When atomic H adsorbed on amorphous SiO2 with 2.1 OSiMe3 and 2.1 OH per nm² (coverage 0.69 per nm²) is calculated with rev-vdW-DF2//r2SCAN+rVV10 (remark: not checked against measurements; one small patch, and a learned potential made the glass; the surface is metastable, as it has a lower form; at best metastable, as a reacted form is lower in r2SCAN+rVV10), the adsorption energy E_ads (negative = exothermic) is -0.10 eV and the adsorption energy relative to ½ H2 is 2.33 eV.
When AlMe2Cl adsorbed on bare amorphous Al2O3 (coverage 0.90 per nm², intact) is calculated with ωB97M-V//r2SCAN+rVV10 (remark: not checked against measurements; one small patch, and a learned potential made the glass; counts from the monomer, though the vapour can be largely dimers; at best metastable, as a reacted form is lower in r2SCAN+rVV10), the adsorption energy E_ads (negative = exothermic) is -2.81 eV.
When the SiH3N(C(CH3)(NCH3))(CH3) adsorbate on the Ru(10-15) slab is calculated with r2SCAN+rVV10//rev-vdW-DF2 (remark: the same calculation in rev-vdW-DF2 missed its lab check), the E_ads (negative if bound) is -5.27 eV and the energy of formation from CH4(g), NH3(g), SiH4(g) and H2(g) is -0.40 eV.
When MoO2Cl2 on Si(111) terminated by one H atom per surface Si atom (coverage 0.87 per nm², intact) is calculated with rev-vdW-DF2//r2SCAN+rVV10 (remark: not checked against measurements; at best metastable, as a reacted form is lower in r2SCAN+rVV10), the adsorption energy E_ads (negative = exothermic) is -0.30 eV.
When B2H6 adsorbed on bare TiSi2(001), Strukturbericht type C54 (coverage 0.64 per nm², intact) is calculated with r2SCAN+rVV10 (remark: not checked against measurements; the thin slab distorts; the surface is metastable, as it has a lower form; at best metastable, as a reacted form is lower in r2SCAN+rVV10), the adsorption energy E_ads (negative = exothermic) is -0.66 eV.
When OH adsorbed on hydroxylated monoclinic HfO2(001), with 7.6 bridging OH per nm² (coverage 0.95 per nm², intact) is calculated with HSE06-D3//r2SCAN+rVV10 (remark: not checked against measurements), the adsorption energy E_ads (negative = exothermic) is -1.25 eV.
When I* on Si-terminated TiSi(210) (lattice constants b < c < a) is calculated with optB88-vdW//rev-vdW-DF2 (remark: the same calculation in rev-vdW-DF2 missed its lab check), the E_ads (negative if bound) is -2.70 eV and the formation energy ΔEf with respect to gaseous HI and H2 is -1.62 eV.
When HCl on Ge(111) terminated by one Cl atom per surface Ge atom (coverage 0.80 per nm², intact) is calculated with RPBE-D3//r2SCAN+rVV10 (remark: not checked against measurements), the adsorption energy E_ads (negative = exothermic) is -0.16 eV.